First-principles data

[MACE-MPA-0 (machine-learned potential)] Heusler Ru2TiSn (Fm-3m): Hill-averaged shear modulus GH = 118.9 GPa, E_Hill = 305.3 GPa, C11 = 380.2 GPa, C12 = 162.8 GPa, C44 = 126.3 GPa, isotropic Poisson ratio (VRH) = 0.284
[Stillinger-Weber (force field)] trigonal Cd5HgS5Se (No. 156): Hill-averaged shear modulus GH = 36.40 GPa, E_Hill = 91.06 GPa, C11 = 111.7 GPa, C12 = 37.31 GPa, C13 = 33.36 GPa, C33 = 116.5 GPa
[SevenNet-l3i5 (machine-learned potential)] trigonal CuGaO2 (No. 156): Hill-averaged shear modulus GH = 21.73 GPa, E_Hill = 61.30 GPa, C11 = 140.0 GPa, C12 = 90.98 GPa, C13 = 98.16 GPa, C33 = 185.4 GPa
[GGA-PBEsol] orthorhombic ordered InP0.75As0.25 (No. 38): Hill-averaged shear modulus GH = 30.79 GPa, E_Hill = 79.59 GPa, isotropic Poisson ratio (VRH) = 0.292, empirical-model Hv = 4.650 GPa, vL (polycrystal) = 4.584 km/s
[MACE-MPA-0+D3(BJ) (machine-learned potential)] Cs2BaPbCl6 (P4/mmm): Hill-averaged shear modulus GH = 8.81 GPa, E_Hill = 23.19 GPa, C11 = 49.79 GPa, C12 = 6.73 GPa, C13 = 6.19 GPa, C33 = 51.95 GPa
[SevenNet-0 (machine-learned potential)] rhombohedral CdTi2SnO6 (No. 146): Hill-averaged shear modulus GH = 24.76 GPa, E_Hill = 68.10 GPa, C11 = 207.9 GPa, C12 = 120.1 GPa, C13 = 86.45 GPa, C33 = 68.43 GPa
[GGA-PBE] 4H-ZnS (P63mc), started as P63mc (form 1): Hill-averaged shear modulus GH = 33.02 GPa, E_Hill = 85.69 GPa, C11 = 117.5 GPa, C12 = 52.93 GPa, C13 = 39.76 GPa [lab value: ZnS (sphalerite, F-43m): shear modulus = 32.3 GPa (isotropic polycrystalline average); ZnS (zincblende, F-43m): Young's modulus = 75 GPa]
[RPBE] hexagonal NaSnP (No. 186): Hill-averaged shear modulus GH = 14.91 GPa, E_Hill = 37.13 GPa, C11 = 67.04 GPa, C12 = 12.65 GPa, C13 = 9.81 GPa